Formula & Case & Theory & Remark & Result \\
\hline
threefold-coordinated Si atom (C_3≡Si•) near the interface of SiO2 on polar 4H-SiC faces & 0.8 Å into the 4H-SiC from interface 1, the Si face, (0001), of 4H-SiC against SiO2, total charge 0, reaction: Si-H + H2O → Si-OH + H2 & r²SCAN+rVV10 + transition-state theory with a kT/h prefactor & one path at one site in one model; not checked against measurements & log10 of the forward rate constant (s⁻¹) from the ZPE-corrected barrier at 125 °C -8.8; log10 of the forward rate constant (s⁻¹) from the ZPE-corrected barrier at 400 °C 0.3; log10 kr (s⁻¹, ZPE-corrected, T = 125 °C) -12.7; log10 kr (s⁻¹, ZPE-corrected, T = 400 °C) -2.0 \\
SiO2/Si0.75Ge0.25(001) interface with the Si0.75Ge0.25 strained to Si & Si dangling bond (backed by two Si and one Ge, a centre of the Pb family) near the interface, 0.9 Å into the Si0.75Ge0.25 from interface 1, total charge 0, reaction: Si-H → bare Si + H on a nearby anion & r²SCAN + transition-state theory with a kT/h prefactor & one path at one site in one model; the same calculation in HSE06 missed its lab check & log10 of the forward rate constant (s⁻¹) from the ZPE-corrected barrier at 125 °C -11.6; log10 of the forward rate constant (s⁻¹) from the ZPE-corrected barrier at 400 °C -1.4 \\
a Si dangling bond (backed by three O) near the interface of SiO2 on Si(001) under 1.5% biaxial tension & 3.6 Å into the amorphous SiO2 from interface 2, total charge 0, reaction: Si• + H2 → Si-H + H & LC-ωPBE + transition-state theory with a kT/h prefactor & one path at one site in one model; the same calculation in HSE06 missed its lab check & log10 of the forward rate constant (s⁻¹) from the ZPE-corrected barrier at 125 °C 7.8; log10 of the forward rate constant (s⁻¹) from the ZPE-corrected barrier at 400 °C 10.1; log10 kr (s⁻¹, ZPE-corrected, T = 125 °C) 10.4; log10 kr (s⁻¹, ZPE-corrected, T = 400 °C) 11.7 \\
a regular O atom near the interface of amorphous SiO2 on amorphous InGaZnO4 & 5.6 Å into the amorphous SiO2 from interface 2, total charge +1, reaction: among the atoms of O-H, a step that breaks O-H and forms O-H & HSE06 + transition-state theory with a kT/h prefactor & one path at one site in one model; a more direct path may be much lower; not checked against measurements & log10 of the forward rate constant (s⁻¹) from the ZPE-corrected barrier at 125 °C 7.7; log10 of the forward rate constant (s⁻¹) from the ZPE-corrected barrier at 400 °C 10.0 \\